When the recoil ejection of Cl from the surface of Si(100)-(2×1):H surface (one H per dimer atom) after substitution of Cl for H at 6.8 sites/nm² (Cl recoil perpendicular to and away from the surface, outermost site, 1 Cl–Si surface bond, cell area 1.18 nm², 0 K) is calculated with r2SCAN molecular dynamics (remark: this method missed its lab check on differences between elements' cohesive energies), the threshold recoil energy is 5.02 eV and the E<sub>th</sub>(recoil)/E<sub>removal</sub>(frozen atoms) is 1.24.